DFT results

LAK on r2SCAN geometries predicts that an O atom (bonded to 3 In at 2.04 to 2.11 Å) (the higher in coupling of 2 such) in amorphous In2O3 (a-In2O3) (pristine, quenched model 7) (remark: such values missed their lab check; a learned potential made the glass) has a C_Q (e²qQ/h) of ¹⁷O of 5.71 MHz.
HSE06 on r2SCAN geometries gives an O atom (bonded to 1 Ga and 2 Zn; 2.96 Å from the defect) at interstitial H (charge -1; as a hydroxyl; nearest metals Zn at 2.2 Å, Zn at 2.4 Å, Zn at 2.5 Å, In at 3.0 Å and In at 3.1 Å) in amorphous InGaZnO_x (In/Ga/Zn molar ratio 3/2/1) (remark: such values missed their lab check; a learned potential made the glass; the structure isn't a minimum in HSE06; it may ionize in a larger cell; metals trap two of the electrons, and in HSE06 such forms are almost never as stable as charge +1) a C_Q (e²qQ/h) of ¹⁷O of 4.64 MHz.
r2SCAN gives an O atom (bonded to 3 Ga; 2.99 Å from the defect) (the higher in coupling of 2 such) at an O vacancy holding one H (charge +1; as H on metal; the missing O was bonded to 1 In and 2 Ga; nearest metals Ga at 2.0 Å, In at 2.1 Å, Ga at 3.0 Å, Ga at 3.1 Å and Ga at 3.6 Å) in indium gallium oxide (amorphous, 1 In per 5 Ga) (remark: such values missed their lab check; a learned potential made the glass) a C_Q (e²qQ/h) of ¹⁷O of 6.17 MHz and an EFG asymmetry parameter η of 0.50.
LAK on r2SCAN geometries predicts that an O atom (bonded to 3 In and 1 Zn; 3.89 Å from the defect) at interstitial H (charge -1; as H on metal; nearest metals Zn at 1.7 Å, In at 1.8 Å, Zn at 2.8 Å, Ga at 3.1 Å and In at 3.2 Å) in amorphous InGaZnO_x (In/Ga/Zn molar ratio 3/1/1) (remark: such values missed their lab check; a learned potential made the glass; usually not the lowest form at this charge) has a C_Q (e²qQ/h) of ¹⁷O of -2.21 MHz.
r2SCAN predicts that an O atom (neighbours Zn at 1.90 Å (which has 4 O), Zn at 1.92 Å (3 O), In at 2.22 Å (5 O), Zn at 2.27 Å (5 O); 3.02 Å from the defect) at interstitial H (charge -1; as H on metal; nearest metals Zn at 1.6 Å, Zn at 1.6 Å, In at 2.9 Å, In at 2.9 Å and In at 3.2 Å) in indium zinc oxide (amorphous, 1 In per 1 Zn) (remark: such values missed their lab check; a learned potential made the glass; usually not the lowest form at this charge; includes a lasting rearrangement of the glass) has a C_Q (e²qQ/h) of ¹⁷O of 2.31 MHz and an EFG asymmetry parameter η of 0.59.
HSE06 on r2SCAN geometries gives an O atom (bonded to 4 Zn; 1.65 Å from the defect) at interstitial H (charge +1; as a hydroxyl; nearest metals Ga at 2.4 Å, Zn at 2.6 Å, Zn at 2.6 Å, Ga at 2.6 Å and Zn at 2.7 Å) in amorphous Ga-Zn oxide (Ga:Zn = 1:1) (remark: such values missed their lab check; a learned potential made the glass) a C_Q (e²qQ/h) of ¹⁷O of 2.45 MHz.
LAK on r2SCAN geometries predicts that an O atom (bonded to 2 Ga and 1 Zn at 1.82 to 1.97 Å) (the lower in coupling of 2 such) in gallium zinc oxide (amorphous, 5 Ga per 1 Zn) (pristine, quenched model 4) (remark: such values missed their lab check; a learned potential made the glass) has a C_Q (e²qQ/h) of ¹⁷O of 4.97 MHz.
HSE06 on r2SCAN geometries predicts that an O atom (bonded to 3 Ga; 3.21 Å from the defect) at an O vacancy (charge +2; the missing O was bonded to 2 In and 1 Ga; nearest metals Ga at 2.1 Å, In at 2.2 Å, In at 2.4 Å, Ga at 2.9 Å and Ga at 3.4 Å) in indium gallium oxide (amorphous, 1 In per 2 Ga) (remark: such values missed their lab check; a learned potential made the glass) has a C_Q (e²qQ/h) of ¹⁷O of 6.13 MHz.
LAK on r2SCAN geometries predicts that an O atom (bonded to 2 In and 1 Ga; 2.53 Å from the defect) at interstitial H (charge -1; as H on metal; nearest metals Ga at 1.8 Å, In at 2.1 Å, In at 2.3 Å, In at 3.0 Å and Ga at 3.3 Å) in indium gallium oxide (amorphous, 1 In per 1 Ga) (remark: such values missed their lab check; a learned potential made the glass; usually not the lowest form at this charge) has a C_Q (e²qQ/h) of ¹⁷O of 5.42 MHz.
r2SCAN predicts that an O atom (bonded to 3 In; to 4 In without the defect; 2.97 Å from the defect) at interstitial H (charge -1; as a hydroxyl; nearest metals In at 2.7 Å, In at 2.7 Å, In at 2.9 Å, In at 3.3 Å and In at 3.3 Å) in amorphous In-Zn oxide (In:Zn = 5:1) (remark: such values missed their lab check; a learned potential made the glass; metals trap two of the electrons, and in HSE06 such forms are almost never as stable as charge +1; includes a lasting rearrangement of the glass) has a C_Q (e²qQ/h) of ¹⁷O of 2.27 MHz and an EFG asymmetry parameter η of 0.33.
LAK on r2SCAN geometries predicts that an O atom (bonded to 3 Ga; 2.99 Å from the defect) at an O vacancy (charge +2; the missing O was bonded to 4 Ga; nearest metals Ga at 2.0 Å, Ga at 2.1 Å, Ga at 2.5 Å, Ga at 2.7 Å and Ga at 3.1 Å) in amorphous Ga2O3 (a-Ga2O3) (remark: such values missed their lab check; a learned potential made the glass) has a C_Q (e²qQ/h) of ¹⁷O of 5.52 MHz.
LAK on r2SCAN geometries predicts that an O atom (bonded to 4 Zn; 3.01 Å from the defect) at interstitial H (charge -1; as a hydroxyl; nearest metals Zn at 2.2 Å, Zn at 2.4 Å, Zn at 2.5 Å, Zn at 2.6 Å and Zn at 2.7 Å) in gallium zinc oxide (amorphous, 1 Ga per 2 Zn) (remark: such values missed their lab check; a learned potential made the glass; metals trap two of the electrons, and in HSE06 such forms are almost never as stable as charge +1; includes a lasting rearrangement of the glass; the sign means little, as η is near 1) has a C_Q (e²qQ/h) of ¹⁷O of 1.82 MHz.
HSE06 on r2SCAN geometries gives an O atom (bonded to 2 In and 1 Ga; 2.81 Å from the defect) at an O vacancy holding one H (charge +1; as H on metal; the missing O was bonded to 3 Ga; nearest metals Ga at 1.7 Å, Ga at 1.9 Å, Ga at 2.4 Å, Ga at 3.6 Å and Ga at 3.8 Å) in amorphous InGaZnO_x (In/Ga/Zn molar ratio 1/4/1) (remark: such values missed their lab check; a learned potential made the glass) a C_Q (e²qQ/h) of ¹⁷O of 5.35 MHz.
LAK on r2SCAN geometries gives an O atom (bonded to 4 In; 3.48 Å from the defect) at interstitial H (charge +1; as a hydroxyl; nearest metals In at 2.7 Å, In at 2.7 Å, In at 2.7 Å, In at 3.2 Å and In at 3.2 Å) in amorphous InGaZnO_x (In/Ga/Zn molar ratio 10/1/1) (remark: such values missed their lab check; a learned potential made the glass; the structure isn't a minimum in HSE06) a C_Q (e²qQ/h) of ¹⁷O of 2.36 MHz.
HSE06 on r2SCAN geometries gives an O atom (bonded to 2 In and 1 Ga; 3.89 Å from the defect) at interstitial H (charge +1; as a hydroxyl; nearest metals Ga at 2.2 Å, In at 2.6 Å, In at 2.6 Å, In at 2.7 Å and In at 2.7 Å) in amorphous In-Ga oxide (In:Ga = 3:1) (remark: such values missed their lab check; a learned potential made the glass) a C_Q (e²qQ/h) of ¹⁷O of 4.21 MHz.
r2SCAN with semicore states predicts that an O atom (bonded to 2 In and 2 Zn at 1.95 to 2.16 Å) in amorphous InGaZnO_x (In/Ga/Zn molar ratio 2/1/3) (pristine, quenched model 4) (remark: such values missed their lab check; a learned potential made the glass) has a C_Q (e²qQ/h) of ¹⁷O of -2.01 MHz.
LAK on r2SCAN geometries gives an O atom (of a hydroxyl; neighbours In at 2.12 Å (which has 6 O), Ga at 2.17 Å (6 O), In at 2.52 Å (4 O); H at 0.972 Å; 0.97 Å from the defect) at interstitial H (charge -1; as a hydroxyl; nearest metals In at 2.5 Å, Ga at 2.7 Å, In at 2.8 Å, In at 2.8 Å and Ga at 2.9 Å) in indium gallium oxide (amorphous, 2 In per 1 Ga) (remark: such values missed their lab check; a learned potential made the glass; it may ionize in a larger cell; metals trap two of the electrons, and in HSE06 such forms are almost never as stable as charge +1; includes a lasting rearrangement of the glass) a C_Q (e²qQ/h) of ¹⁷O of -6.66 MHz and an EFG asymmetry parameter η of 0.13.
LAK on r2SCAN geometries predicts that an O atom (bonded to 2 In and 2 Zn; 3.30 Å from the defect) at an O vacancy holding one H (charge +1; as H on metal; the missing O was bonded to 3 In; nearest metals In at 2.1 Å, In at 2.2 Å, In at 2.5 Å, Zn at 3.1 Å and Zn at 3.1 Å) in indium zinc oxide (amorphous, 2 In per 1 Zn) (remark: such values missed their lab check; a learned potential made the glass) has a C_Q (e²qQ/h) of ¹⁷O of -2.14 MHz.
r2SCAN predicts that an O atom (bonded to 2 Ga and 1 Zn; 2.87 Å from the defect) at an O vacancy holding one H (charge -1; as H on metal; the missing O was bonded to 2 Ga and 2 Zn; nearest metals Ga at 1.8 Å, Zn at 2.2 Å, Ga at 2.4 Å, Zn at 3.3 Å and Ga at 3.6 Å) in amorphous In-Ga-Zn oxide (In:Ga:Zn = 1:3:2) (remark: such values missed their lab check; a learned potential made the glass; metals trap two of the electrons, and in HSE06 such forms are almost never as stable as charge +1) has a C_Q (e²qQ/h) of ¹⁷O of 4.71 MHz and an EFG asymmetry parameter η of 0.67.
HSE06 on r2SCAN geometries gives an O atom (bonded to 1 Ga and 3 Zn; 3.09 Å from the defect) at an O vacancy (charge +2; the missing O was bonded to 2 Ga and 1 Zn; nearest metals Ga at 1.6 Å, Ga at 2.0 Å, Zn at 2.4 Å, Ga at 3.3 Å and Zn at 3.3 Å) in amorphous InGaZnO_x (In/Ga/Zn molar ratio 1/3/6) (remark: such values missed their lab check; a learned potential made the glass; includes a lasting rearrangement of the glass) a C_Q (e²qQ/h) of ¹⁷O of 3.74 MHz.
LAK on r2SCAN geometries gives an O atom (bonded to 1 In and 2 Ga; 3.72 Å from the defect) at interstitial H (charge +1; as a hydroxyl; nearest metals Ga at 2.4 Å, Ga at 2.5 Å, Ga at 3.2 Å, Ga at 3.2 Å and In at 3.5 Å) in amorphous In-Ga-Zn oxide (In:Ga:Zn = 2:3:1) (remark: such values missed their lab check; a learned potential made the glass; includes a lasting rearrangement of the glass) a C_Q (e²qQ/h) of ¹⁷O of 5.66 MHz.
r2SCAN gives an O atom (bonded to 2 In and 2 Zn; 3.06 Å from the defect) at interstitial H (charge -1; as a hydroxyl; nearest metals Zn at 2.2 Å, Zn at 2.4 Å, Zn at 2.5 Å, Zn at 2.5 Å and Zn at 2.6 Å) in indium zinc oxide (amorphous, 1 In per 2 Zn) (remark: such values missed their lab check; a learned potential made the glass; it may ionize in a larger cell; metals trap two of the electrons, and in HSE06 such forms are almost never as stable as charge +1; includes a lasting rearrangement of the glass) a C_Q (e²qQ/h) of ¹⁷O of -1.95 MHz and an EFG asymmetry parameter η of 0.59.
r2SCAN with semicore states predicts that an O atom (bonded to 2 In, 1 Ga and 1 Zn at 1.89 to 2.43 Å) in amorphous InGaZnO_x (In/Ga/Zn molar ratio 2/1/1) (pristine, quenched model 8) (remark: such values missed their lab check; a learned potential made the glass) has a C_Q (e²qQ/h) of ¹⁷O of -2.91 MHz.
HSE06 on r2SCAN geometries predicts that an O atom (bonded to 2 In and 2 Zn; 3.69 Å from the defect) at an O vacancy with one H 2.1 Å away (charge -1; as H on metal; the missing O was bonded to 2 Ga and 1 Zn; the metals nearest to the vacant site are Ga at 1.4 Å, Ga at 1.4 Å, Zn at 2.1 Å, In at 3.1 Å and Zn at 3.1 Å) in amorphous InGaZnO_x (In/Ga/Zn molar ratio 1/1/2) (remark: such values missed their lab check; a learned potential made the glass; metals trap two of the electrons, and in HSE06 such forms are almost never as stable as charge +1) has a C_Q (e²qQ/h) of ¹⁷O of -2.84 MHz.
LAK on r2SCAN geometries gives an O atom (bonded to 1 In and 2 Ga; 2.98 Å from the defect) at an O vacancy with one H 4.3 Å away (charge +1; as H on metal; the missing O was bonded to 2 In and 1 Ga; the metals nearest to the vacant site are Ga at 1.9 Å, In at 2.4 Å, In at 2.9 Å, Zn at 3.3 Å and Zn at 4.0 Å) in amorphous InGaZnO4 of low density (4.75 g/cm³) (remark: such values missed their lab check; a learned potential made the glass) a C_Q (e²qQ/h) of ¹⁷O of 4.51 MHz.
r2SCAN with semicore states gives an O atom (bonded to 4 Zn at 1.93 to 2.05 Å) in amorphous InGaZnO_x (In/Ga/Zn molar ratio 1/1/4) (pristine, quenched model 6) (remark: such values missed their lab check; a learned potential made the glass) a C_Q (e²qQ/h) of ¹⁷O of 3.59 MHz.
r2SCAN gives an O atom (bonded to 2 In and 1 Ga; to 3 In and 1 Ga without the defect; 2.44 Å from the defect) at an O vacancy (charge 0; the missing O was bonded to 2 In, 1 Ga and 1 Zn; nearest metals Zn at 1.7 Å, Ga at 2.0 Å, In at 2.4 Å, In at 2.6 Å and Ga at 3.2 Å) in amorphous InGaZnO_x (In/Ga/Zn molar ratio 4/1/1) (remark: such values missed their lab check; a learned potential made the glass; the sign means little, as η is near 1) a C_Q (e²qQ/h) of ¹⁷O of -3.42 MHz and an EFG asymmetry parameter η of 0.99.
r2SCAN gives an O atom (bonded to 2 In and 2 Zn; to 2 In and 3 Zn without the defect; 2.81 Å from the defect) at an O vacancy holding two H (charge 0; as two H on metals; the missing O was bonded to 1 In and 2 Zn; nearest metals Zn at 1.9 Å, In at 2.1 Å, Zn at 2.1 Å, Zn at 2.8 Å and Zn at 3.0 Å) in amorphous InGaZnO_x (In/Ga/Zn molar ratio 5/1/6) (remark: such values missed their lab check; a learned potential made the glass; includes a lasting rearrangement of the glass) a C_Q (e²qQ/h) of ¹⁷O of 2.46 MHz and an EFG asymmetry parameter η of 0.48.
LAK on r2SCAN geometries predicts that an O atom (bonded to 1 In and 3 Zn; 3.57 Å from the defect) at interstitial H (charge -1; as a hydroxyl; nearest metals Zn at 2.4 Å, Zn at 2.9 Å, In at 2.9 Å, Zn at 2.9 Å and In at 3.0 Å) in amorphous In-Zn oxide (In:Zn = 1:3) (remark: such values missed their lab check; a learned potential made the glass; it may ionize in a larger cell; metals trap two of the electrons, and in HSE06 such forms are almost never as stable as charge +1; includes a lasting rearrangement of the glass) has a C_Q (e²qQ/h) of ¹⁷O of -1.64 MHz.
r2SCAN predicts that an O atom (bonded to 1 Ga and 3 Zn; 3.87 Å from the defect) at an O vacancy holding one H (charge +1; as H on metal; the missing O was bonded to 1 Ga and 3 Zn; nearest metals Zn at 1.9 Å, Ga at 2.0 Å, Zn at 2.0 Å, Zn at 2.4 Å and Zn at 3.1 Å) in gallium zinc oxide (amorphous, 1 Ga per 5 Zn) (remark: such values missed their lab check; a learned potential made the glass) has a C_Q (e²qQ/h) of ¹⁷O of 2.83 MHz and an EFG asymmetry parameter η of 0.86.
HSE06 on r2SCAN geometries gives an O atom (bonded to 3 Ga; 2.96 Å from the defect) at interstitial H (charge -1; as a hydroxyl; nearest metals Ga at 2.4 Å, Ga at 2.4 Å, Ga at 2.6 Å, Ga at 2.9 Å and Ga at 3.0 Å) in gallium zinc oxide (amorphous, 2 Ga per 1 Zn) (remark: such values missed their lab check; a learned potential made the glass; metals trap two of the electrons; includes a lasting rearrangement of the glass) a C_Q (e²qQ/h) of ¹⁷O of 4.55 MHz.